Simulation summary

## P-3m1 La2O3(01-11) on C2/c BiVO4(010), fit 3
r2SCAN+rVV10 with HSE06 band edges results
valence offset (film less substrate): 0.153 eV
conduction offset (film less substrate): 2.29 eV

## Pt(110) on a Cu3TaS4(110) substrate, coincidence cell 2
r2SCAN+rVV10 results
shortest distance across: 2.30 Å
interface dipole: -0.635 eV

## KMgF3(110) deposited on BaSnO3(110), coincidence cell 3
r2SCAN+rVV10 with HSE06 band edges results
valence offset (film less substrate): -2.74 eV
conduction offset (film less substrate): 4.47 eV

## Zr6Cu16Al7 (space group Fm-3m)
r2SCAN meta-GGA results
bulk modulus: 143 GPa

## LiZn(100) on a MgMoN2(10-12) substrate
r2SCAN+rVV10 results
remark: this method failed a lab check: work of separation
work of separation: 2.19 J/m²

## Fm-3m LaMg3(100) on Pm-3m ScPd3(100)
r2SCAN+rVV10 results
work of separation: 3.02 J/m²
shortest distance across: 2.47 Å
contact potential: -1.36 eV

## InNbO4(010) deposited on trigonal SiO2(10-10)
r2SCAN+rVV10 with HSE06 band edges results
valence offset (film less substrate): -0.460 eV
conduction offset (film less substrate): -3.46 eV

## I4/mmm In(101) on P4/mbm Ta3B2(110), fit 2
r2SCAN+rVV10 results
work of separation: 3.08 J/m²
shortest distance across: 2.91 Å
contact potential: -0.928 eV

## P21/m PbTi3O7(100) on F-43m GaP(110)
r2SCAN+rVV10 with HSE06 band edges results
valence offset (film less substrate): -1.19 eV
conduction offset (film less substrate): -0.118 eV

## P-3m1 HfTe2(0001) on I4/mmm Ca4As2O(101)
r2SCAN+rVV10 results
shortest distance across: 3.01 Å
interface dipole: 1.74 eV

## rhombohedral MoS2(0001) on a BeO(0001)A substrate
r2SCAN+rVV10 results
work of separation: 0.397 J/m²
shortest distance across: 3.02 Å
interface dipole: -0.0431 eV

## NiSi(011) on a SrCaSn(101) substrate
r2SCAN+rVV10 results
shortest distance across: 2.60 Å
interface dipole: 2.11 eV

## AlZnAu (space group Fddd)
r2SCAN meta-GGA results
formation energy: -0.31 eV per atom

## Cu3NbSe4(100) on a BaSnO3(100) substrate
r2SCAN+rVV10 results
work of separation: 0.803 J/m²
shortest distance across: 2.00 Å
interface dipole: 0.282 eV

## P3121 GaPO4(0001) on C2/c Ta2O5(100), fit 2
r2SCAN+rVV10 results
work of separation: 1.41 J/m²
shortest distance across: 1.80 Å
interface dipole: 0.812 eV

## NaBiO3(0001) on a GaS(0001) substrate
r2SCAN+rVV10 results
work of separation: 0.231 J/m²
shortest distance across: 2.82 Å
interface dipole: -0.456 eV

## ZrSc8N6 (space group C2/m)
r2SCAN meta-GGA results
bulk modulus: 146 GPa

## Cu(100) on a KHoS2(10-11) substrate
r2SCAN+rVV10 results
shortest distance across: 2.31 Å
interface dipole: 2.06 eV

## CsICl2(01-12) on a BaCu2O2(112) substrate
r2SCAN+rVV10 results
work of separation: 1.02 J/m²
shortest distance across: 2.17 Å
interface dipole: 1.08 eV

## CdTe(110) on a BAs(100) substrate, coincidence cell 2
r2SCAN+rVV10 results
work of separation: 1.07 J/m²
shortest distance across: 2.42 Å
interface dipole: -0.438 eV

## LaSc0.5Ga0.5O3/BiSc0.5Ga0.5O3 heterojunction grown on BiSc0.5Ga0.5O3(001)
a dielectric-dependent hybrid with spin–orbit coupling results
hole barrier from the first layer into the second: -1.02 eV
theoretical first layer's gap: 6.60 eV
theoretical second layer's gap: 3.28 eV

## MoS2 on Mo0.25W0.75Se2
r2SCAN+rVV10 with HSE06 band edges results
electron barrier from the lower sheet into the upper: -0.537 eV

## (101) Cd2GeSiAs4 surface (space group I-4)
r2SCAN+rVV10 results
surface energy: 0.82 J/m²

## Ni5O6 (space group C2/m)
r2SCAN meta-GGA results
shear modulus: 86 GPa
Young's modulus: 220 GPa

## Zr5Te4(100) on a tetragonal PbTiO3(100) substrate
r2SCAN+rVV10 results
shortest distance across: 1.95 Å
interface dipole: -0.0978 eV

## TbNiSb(100) on a NaMgAs(001) substrate
r2SCAN+rVV10 results
work of separation: 1.12 J/m²
shortest distance across: 2.48 Å
interface dipole: 2.28 eV

## Fm-3m SrS(100) on Immm CsO(013)
r2SCAN+rVV10 with HSE06 band edges results
valence offset (film less substrate): -2.63 eV
conduction offset (film less substrate): -2.44 eV

## CaLaI5 (space group Cmcm)
DD-r2SCANH with spin-orbit coupling results
theoretical band gap: 3.49 eV

## HfTe3(001) on a Mo2N(001) substrate
r2SCAN+rVV10 results
work of separation: 1.65 J/m²
shortest distance across: 2.79 Å
contact potential: 1.09 eV

## SnS2(0001) on a SrV2O6(001) substrate, coincidence cell 2
r2SCAN+rVV10 results
work of separation: 0.292 J/m²
shortest distance across: 2.91 Å
interface dipole: -0.185 eV

## Pt(110)/SrCN2(01-12)
r2SCAN+rVV10 with HSE06 band edges results
remark: this method failed a lab check: a barrier's change between two metals on one substrate
electron barrier: 2.59 eV
hole barrier: 1.82 eV

## P63/mmc InGaO3(10-10) on Pbam Pb3O4(110)
r2SCAN+rVV10 results
work of separation: 0.865 J/m²
shortest distance across: 1.90 Å
interface dipole: 1.06 eV